Crystal  Space group  Case  Theory  Remark  Result
monoclinic WAl4  No. 8  -  OFR2  -  D(E) averaged from about 0.4 eV below to about 0.4 eV above EF 0.326 states/eV per atom
NbPt4Pd2  -  film with its surfaces parallel to the (110) planes, ~11 Å thick, indexed on the ordered crystal's axes, outermost Pd replaced by Au  HSE06  -  calculated Eg 0.00 eV
Ga5Al3As2Sb6  Pm  neutral Sb vacancy (site 6 of 6), 32-atom cell  r²SCAN  -  calculated E_gap (HOMO-LUMO) 0.000 eV
orthorhombic Cs2Mn3Te4  No. 72  neutral missing Cs atom (v_Cs), 36-atom simulation cell  PBEsol  not the ground state; doubtful: it relaxed to a cell whose proportions differ from the given one's by over 8%  total spin magnetic moment of the cell 59 μ_B; largest atomic spin magnetic moment 4.354 μ_B
CsK2CdF5  Immm  -  r²SCAN  doubtful  hole effective mass (harmonic mean over directions) 1.920 m_e
orthorhombic Pt3Si  No. 62  Au-on-Pt substitution (Au_Pt) (10-fold site), 8.33% Au doping  AM05  -  D(E) averaged from about 0.4 eV below to about 0.4 eV above EF 0.343 states/eV per atom
monoclinic Mg2Zn4Se4STe  No. 8  -  r²SCAN  -  V/N 24.3 Å³/atom
tetragonal CeIr2Ge2  No. 129  -  EV93  -  D(E) averaged from about 0.2 eV below to about 0.2 eV above EF 0.828 states/eV per atom; spin polarization P close to the Fermi level 40.00 %; largest atomic spin magnetic moment 0.549 μ_B
hexagonal TaZn3(0001)  No. 194  11.1 Å thick film  vdW-DF3-opt1  -  work function φ 4.44 eV
CuGaSiO4  I212121  Al substituting for Si, 1 in 4  sX-LDA  doubtful  calculated largest energy gap near the Fermi level 2.169 eV
rhombohedral Pd5Sn(10-10)  No. 155  4.2 Å thick film  PBEsol  -  D(E) averaged from about 0.2 eV below to about 0.2 eV above EF 1.284 states/eV per atom
tetragonal Ta3Nb2Au  No. 123  neutral He interstitial defect (He_i), pure-element reservoirs, 24-atom supercell  HSE06  doubtful: it includes the strain energy of another functional's geometry  E_form 3.15 eV
Hf4Bi2AsP  P-3m1  neutral P interstitial, 32-atom cell, from the pure elements  HSE06  doubtful: it includes the strain energy of another functional's geometry  E_form 2.84 eV
triclinic Ag2HPS4  No. 1  Ge-on-P substitution (Ge_P), 1 out of 4  HSE06  -  calculated largest energy gap near the Fermi level 2.784 eV; calculated E_gap (HOMO-LUMO) 0.000 eV
Y2FeC2  C2/m  -  MACE-MPA-0 (machine-learned potential)  -  E_f -0.35 eV/atom
monoclinic ordered SnSe0.25Te0.75  No. 13  -  MACE-MPA-0 (machine-learned potential)  -  V/N 31.5 Å³/atom